According to hybrid DFT (HSE06), trigonal InCo2PdSb (P3m1, no. 156) has a formation energy of 0.13 eV per atom. According to DFT-PBEsol, Bi2O2Te (I4/mmm) has a formation energy of -0.95 eV per atom. At the hybrid DFT (HSE06) level, orthorhombic Mo2WVSi8 (Pmmm, no. 47) shows a formation energy of -0.48 eV per atom. According to DFT (LDA), tetragonal Bi2SnCd (I-42d, no. 122) has a formation energy of 0.10 eV per atom. At the PET-MAD-S 1.6 (machine-learned potential) level, Ta2MoPd (P4/mmm) shows a formation energy of -0.26 eV per atom. At the DFT-PBEsol level, trigonal AlGa2NAs2 (P3m1, no. 156) shows a formation energy of -0.14 eV per atom. At the DFT (LDA) level, Pb3S2BrCl (Cm) shows a formation energy of -0.84 eV per atom. At the r2SCAN+rVV10 level, hexagonal CuYAs (P6_3/mmc, no. 194) shows a formation energy of -1.02 eV per atom.